First-principles data

Calculations on a film of B3 beryllium telluride (100) on tetragonal Ga2AsP (001) [zincblende (100)], fit 4 with r2SCAN+rVV10 (remark: not checked against measurements) yield a valence band discontinuity ΔE_v (positive if higher in BeTe) of 0.37 eV and a conduction band discontinuity ΔE_c (positive if higher in BeTe) of 1.01 eV.

With r2SCAN+rVV10 with HSE06 band edges, we obtain for a film of zircon-type zirconium silicate (100) on cubic indium arsenide (110) a valence band discontinuity ΔE_v (positive if higher in ZrSiO4) of -3.74 eV and a conduction band discontinuity ΔE_c (positive if higher in ZrSiO4) of 2.46 eV.

With r2SCAN+rVV10 with HSE06 band edges, we obtain for a film of silicon carbide (110) (F-43m) on orthorhombic Ca2Ga2O5 (010) a valence band discontinuity ΔE_v (positive if higher in SiC) of 1.79 eV and a conduction band discontinuity ΔE_c (positive if higher in SiC) of 0.01 eV.

With r2SCAN+rVV10 with HSE06 band edges, we obtain for P42/nmc ZrO2(101) on I41/amd NbBO4(100) a valence band discontinuity ΔE_v (positive if higher in ZrO2) of -0.43 eV and a conduction band discontinuity ΔE_c (positive if higher in ZrO2) of 0.96 eV.